Crystal & Symmetry & System & Theory & Remark & Result \\
\hline
triclinic AlAs$_{3}$Ga$_{5}$P$_{3}$ & P1 & neutral Al antisite on the P site (site 3 of 3), 36-atom simulation cell & RPBE & doubtful & total spin magnetic moment of the cell 0.165 Bohr magnetons; largest single-site spin moment (m$_{max}$) 0.025 Bohr magnetons \\
tetragonal FLi & I4/mmm & neutral interstitial H, biaxially strained by +0.5% in the (001) plane, cell of 32 atoms & DFT (r2SCAN) & - & total spin magnetic moment of the cell 1 Bohr magnetons; largest single-site spin moment (m$_{max}$) 0.260 Bohr magnetons \\
ilmenite MgO$_{3}$Ti & - & Sb substituting for Ti, 1/8 substitution & DFT-PBE & - & total spin magnetic moment of the cell 1 Bohr magnetons; largest single-site spin moment (m$_{max}$) 0.107 Bohr magnetons \\
hexagonal Ga$_{2}$InN$_{3}$ & P6$_{3}$mc & neutral vacancy on the In sublattice, 36-atom simulation cell & DFT-PBEsol & - & total spin magnetic moment of the cell 2.999 Bohr magnetons; largest single-site spin moment (m$_{max}$) 0.640 Bohr magnetons \\
cubic HfO$_{4}$Ti & F$\bar{4}$3m & Ga substituting for Hf, 1/4 substitution & r2SCANh & doubtful & total spin magnetic moment of the cell 1 Bohr magnetons \\
rhombohedral S$_{7}$SeSn$_{4}$ & R3m & P substituting for S (site 2 of 3), 1/14 substitution & TPSS & doubtful & total spin magnetic moment of the cell 1 Bohr magnetons; largest single-site spin moment (m$_{max}$) 0.227 Bohr magnetons \\
Al5BN6 & R3 & neutral B interstitial, 48-atom cell & DFT (r2SCAN) & - & total spin magnetic moment of the cell 1 Bohr magnetons; largest single-site spin moment (m$_{max}$) 0.268 Bohr magnetons \\
monoclinic GaIn$_{3}$P$_{4}$ & Cm & neutral vacancy on the In sublattice (site 1 of 3), 32-atom simulation cell & DFT-PBEsol & doubtful: the moment doesn't fit the electron count, so bands are partly filled on this k-mesh & total spin magnetic moment of the cell 0.801 Bohr magnetons; largest single-site spin moment (m$_{max}$) 0.111 Bohr magnetons \\
AlPS2Se2 & P-4 & neutral P interstitial, 24-atom cell & PBE0 & doubtful & total spin magnetic moment of the cell 0.000 Bohr magnetons; largest single-site spin moment (m$_{max}$) 0.000 Bohr magnetons \\
6H-CSi & P6$_{3}$mc & N substituting for C (site 2 of 3), 1/24 substitution & DFT-PBEsol & doubtful & total spin magnetic moment of the cell 0.202 Bohr magnetons; largest single-site spin moment (m$_{max}$) 0.008 Bohr magnetons \\
γ-Ge3N4 & Fd-3m & In substituting for Ge (4-fold site), 8.33% In & PBE+D3(BJ) & doubtful: the moment doesn't fit the electron count, so bands are partly filled on this k-mesh & total spin magnetic moment of the cell 0.813 Bohr magnetons; largest single-site spin moment (m$_{max}$) 0.043 Bohr magnetons \\
hexagonal GaInSe$_{2}$ & P$\bar{6}$m2 & Cd substituting for Ga, 1/8 substitution & HSEsol & doubtful & total spin magnetic moment of the cell 0.500 Bohr magnetons; largest single-site spin moment (m$_{max}$) 0.072 Bohr magnetons \\